Simulation summary

[r2SCAN+rVV10] Ge4Se3S (space group P-1), Hf on Ge's site, an ordered alloy, on the 2i site with 1 S + 2 Se neighbours at a mean 2.53 Å: dNN(Hf–S) at q = +2 = 2.61 Å, magnitude of the Hf displacement from its lattice site for defect charge +2 = 0.72 Å, dNN(Hf–S) at q = +1 = 2.49 Å, magnitude of the Hf displacement from its lattice site for defect charge +1 = 0.43 Å